Calculated properties

Within SevenNet-l3i5 (machine-learned potential), AlGa3N2PAs (Cm) is found to have a formation energy of -0.29 eV per atom. Within MACE-MPA-0 (machine-learned potential), HgMg3STe3 (P3m1) is found to have a formation energy of -0.80 eV per atom.